compound	space group	method	CIELAB lightness	a*	CIELAB b*	CIELAB chroma
YZr2	No. 63	DFT-r2SCAN	82	-1	2	3
B2La4N5	No. 12	DFT-r2SCAN	56	-1	-3	3
AuNiRh2Sc4	No. 166	DFT-r2SCAN	68	11	11	16
CaHfIr2Ti	No. 119	DFT-r2SCAN	72	2	1	2
CaSc3Cu8	P3m1	DFT-r2SCAN	79	3	4	5
AuPd6Zn2	No. 136	DFT-r2SCAN	81	1	3	3
FeMnZn2	No. 65	DFT-r2SCAN	78	1	6	6
Ti4InAlN2	P-6m2	DFT-r2SCAN	77	-3	1	3
δ-MoN	P63mc	DFT-r2SCAN	78	2	3	4
Au3In4RhSr2	No. 115	DFT-r2SCAN	83	1	6	6
In5MoZr6	No. 10	DFT-r2SCAN	78	-1	3	3
NiPd3Zn12	No. 123	DFT-r2SCAN	79	1	0.00	1
Bi2Pt3Se2	No. 199	DFT-r2SCAN	76	-1	3	3
Zr5Ga	P-62m	DFT-r2SCAN	82	0.00	4	4
TaCoRuIn	F-43m	DFT-r2SCAN	76	-2	-1	2
HfNb2Si2	No. 127	DFT-r2SCAN	77	-1	4	4
Zr3CoB7	Cmcm	DFT-r2SCAN	75	1	5	5
Pt9SbZn2	No. 123	DFT-r2SCAN	85	-1	5	5
Ni2Sc2Ti	No. 127	DFT-r2SCAN	78	0.00	0.00	1
Al4Ca2CuIr	No. 38	DFT-r2SCAN	75	6	3	7
ScMg5Pt6	Cmmm	DFT-r2SCAN	83	2	3	4
FeIr2	No. 164	DFT-r2SCAN	87	2	3	4
Ag3Ga9Sr	No. 12	DFT-r2SCAN	90	0.00	1	1
CoRhSnZn	No. 216	DFT-r2SCAN	78	-1	9	9
CuPZn	No. 156	DFT-r2SCAN	72	0.00	-1	1
AlMg14Si	No. 38	DFT-r2SCAN	95	0.00	0.00	0.00
Co4Ge4Sn2Y	No. 121	DFT-r2SCAN	78	-1	2	2
AgAl4Ge3Sr2	No. 115	DFT-r2SCAN	78	0.00	-3	3
VW5Mo2	I4/mmm	DFT-r2SCAN	79	2	1	3
GeIn2Mg	No. 123	DFT-r2SCAN	92	0.00	-1	1
CRu2Sn2Y2	No. 12	DFT-r2SCAN	72	2	1	2
Ni3Ti	No. 194	DFT-r2SCAN	84	0.00	0.00	0.00